| formula | symmetry | theory | remark | formation energy [eV per atom] |
|---|---|---|---|---|
| LaNiPtGa | R3m | PBEsol | - | -0.74 |
| MgPb2SnS4 | P2/m, no. 10 | vdW-DF3-opt1 | - | -0.84 |
| BaZn2Si2 | I4/mmm | LDA | doubtful: it includes the strain energy of another functional's geometry | -0.36 |
| LuSc3In4 | I4/mmm, no. 139 | PBEsol | - | -0.48 |
| BaAu2SnSe4 | I222 | PBEsol | - | -0.68 |
| Ti2VSi2Ge | Cmmm, no. 65 | MACE-MPA-0 (machine-learned potential) | - | -0.38 |
| Zn2Hg2SSe3 | P3m1, no. 156 | HSE06 | - | -0.57 |
| KCdYF6 | P312, no. 149 | r2SCAN+D3(BJ)-ATM+SOC | - | -3.42 |